Calculated properties

1. LaScZr2P4 [P21/m], (2,2) superlattice: DFT-r2SCAN D_calc 4.919 g/cc, average nearest-neighbor distance 2.650 Å, cell length a 7.829 Å, b-axis lattice constant 3.853 Å, c 10.97 Å, lattice angle β of the conventional cell 90.92 °
2. CaYPd4Si2P2 [Pmn21], (2,2) superlattice: DFT-r2SCAN D_calc 6.640 g/cc, average nearest-neighbor distance 2.485 Å, cell length a 4.112 Å, b-axis lattice constant 8.235 Å, c 9.938 Å, avg. distance from Ca to its 16 NNs 3.178 Å